Computed values

When a gain peak (mostly the O-H stretch of weakly hydrogen-bonded OH bonded to Si) in the infrared difference spectrum (after less before, reacting groups only, field normal to the surface, 20 cm-1 line width) of the step O-H* + Si(nPr)(OMe)3 → O-Si(OMe)3* + C3H8 on hydroxylated α-cristobalite SiO₂(101) (single silanols, 4.9 OH/nm²) (slab model with a cell area of 1.6 nm²) is calculated with r²SCAN+rVV10 (remark: not checked against measurements; the product may have lower forms), the IR intensity increase ΔI per cell, as one line of the same peak height is 8.4 km/mol. We ran PBEsol + Kubo-Greenwood on iodine atoms randomly occupying molybdenum lattice sites in Mo in Im3̄m, cubic (c = 6.0/100 per lattice site, no phonons, direction-averaged) and found that its residual resistivity ρ0 is 48.1 μΩ cm and its residual electrical resistivity normalized by defect concentration is 8.0 μΩ cm per % of sites. When an O atom (bonded to 3 In and 1 Zn; 3.57 Å from the defect) at interstitial H (charge +1; as a hydroxyl; nearest metals Zn at 2.5 Å, Zn at 2.5 Å, In at 2.7 Å, In at 3.0 Å and In at 3.0 Å) in amorphous In-Zn mixed oxide with a molar In-to-Zn ratio of 1:1 is calculated with DFT (r2SCAN) (remark: such values missed their lab check; a learned potential made the glass), the ¹⁷O QCC (C_Q) is 2.96 MHz and the EFG asymmetry parameter η is 0.73. When W diffusing interstitially in ZrC in Fm3̄m, cubic is calculated with DFT (r2SCAN), the Bader atomic charge of tungsten in the transition-state configuration is 0.90 e, the μ(W) at the transition state is 0 Bohr magnetons, the saddle-point relaxation volume is 27.9 Å3, the shortest W-C interatomic distance at the saddle point is 1.97 Å and the shortest W-Zr interatomic distance at the saddle point is 2.30 Å. We ran HSE06 on r²SCAN geometries on an O atom (bonded to 2 In and 1 Zn; 3.35 Å from the defect) at interstitial H (charge +1; as a hydroxyl; nearest metals Zn at 2.4 Å, Zn at 2.5 Å, In at 2.6 Å, Zn at 2.6 Å and Zn at 3.0 Å) in amorphous In-Zn oxide (In:Zn = 2:1) (remark: such values missed their lab check; a learned potential made the glass) and found that its ¹⁷O QCC (C_Q) is 4.87 MHz. We ran r²SCAN on HSE06 geometries on a substitutional Hf impurity at the Al site complexed with a substitutional Sc impurity at the Al site in wurtzite AlN in P6₃mc, hexagonal (charge 0, spin 1/2, about C1 symmetry, nucleus: Hf with 4 N at 2.02 to 2.09 Å, part of the defect, 3.02 Å from the atom with the most spin) and found that its site spin magnetisation (Voronoi-cell integration) is 0.268 electrons. When the Se knock-on in WSe₂ (2H, bonded to 3 W, 150 atoms at 0 K, r2SCAN+rVV10 lattice, kick [0.8 -1 0.2 -0.14], 60° off bond, 1.5 Å impact parameter with the Se atom 3.0 Å ahead, one run after a 15.7 eV kick) is calculated with r²SCAN molecular dynamics (remark: may be off, as a trajectory didn't conserve energy well), the time of maximum E_pot is 180.0 fs, the distance of the primary knock-on atom (PKA) from its initial position when the potential energy is highest is 3.75 Å, the closest approach between any two selenium atoms in the cell is 2.05 Å, the minimum Se–W pair separation r_min attained in the simulation box is 2.19 Å and the closest approach between any two tungsten atoms in the cell is 2.74 Å. We ran transition-state theory with Eckart tunneling on PW6B95-D3(BJ)//ωB97X-D3(BJ) on Ga(CH₃)₃ + CH₃CH(CH₃)OH → Ga(CH₃CH(CH₃)O)(CH₃)₂ + CH₄ (protonolysis, gas phase) (remark: the same calculation in ωB97M-V missed its lab check on rates) and found that its log₁₀[k∞(100 °C)/(cm³ molec⁻¹ s⁻¹)] is -19.7, its log₁₀[k∞(200 °C)/(cm³ molec⁻¹ s⁻¹)] is -18.8, its log₁₀[k∞(300 °C)/(cm³ molec⁻¹ s⁻¹)] is -18.2 and its log₁₀[k∞(400 °C)/(cm³ molec⁻¹ s⁻¹)] is -17.7. When Si on Ga's site next to a vacancy of In in InGaZnO4 in P2/m (with its cations ordered, on the In site with 6 O neighbours at a mean 2.19 Å, net spin 2 μB at charge 0 and 1 μB at charge -1) is calculated with HISS (remark: one charge is never the lowest (negative U); the same atoms are lower as another defect; such values missed their lab check), the lattice relaxation energy in charge state 0, starting from the relaxed structure of charge state -1 is 1.27 eV, the Huang–Rhys S of the final charge state 0 after a vertical transition at the geometry of charge state -1 is 39, the effective phonon energy ħΩ in charge state 0, along the 0/-1 configuration coordinate is 29 meV, the lattice relaxation energy in charge state -1, starting from the relaxed structure of charge state 0 is 1.37 eV, the Huang–Rhys S of the final charge state -1 after a vertical transition at the geometry of charge state 0 is 37 and the effective phonon energy ħΩ in charge state -1, along the 0/-1 configuration coordinate is 33 meV. When HfSi growth by thermal ALD from sequential pulses of HfCl₄ and Si₃H₈ on Si-terminated HfSi(210) (indexed with b < c < a) (doses: 10 Pa for 2 s then 100 Pa for 10 s, with 5 s purges) is calculated with a mean-field microkinetic model on r²SCAN+rVV10//rev-vdW-DF2 (worse than guessing on published processes) (remark: this model missed its lab check; no growth of HfSi; that may be false, as this functional puts deposition too far uphill), the net growth per cycle (GPC) of Hf at 100 °C is 0.00 atoms/nm², the net growth per cycle (GPC) of Si at 100 °C is 0.00 atoms/nm², the net growth per cycle (GPC) of Hf at 200 °C is 0.00 atoms/nm², the net growth per cycle (GPC) of Si at 200 °C is 0.00 atoms/nm², the net growth per cycle (GPC) of Hf at 300 °C is 0.00 atoms/nm² and the net growth per cycle (GPC) of Si at 300 °C is 0.00 atoms/nm². When cleavage of Al(CH₃O)I* into Al(CH₃O)* + I* on a D0₂₃ ZrAl₃(110) slab terminated by Al is calculated with RPBE//rev-vdW-DF2, the activation energy (Ea) relative to the adsorbed reactant state is 0.51 eV. We ran DFT (r2SCAN) on AlSb:Se (F-43m, [Se] = 1.1×10²¹ cm⁻³, 6.25% of the Sb sublattice) (periodic supercell, dopant charge state q = 0, undoped r2SCAN+rVV10 cell parameters, site point group -43m) (remark: not checked against measurements) and found that its interatomic distance from Se averaged over its first nearest neighbors (1NN) is 2.606 Å, its Se off-centering distance is 0.00 Å and its average nearest-neighbor distance of the replaced atom in the undoped crystal is 2.667 Å.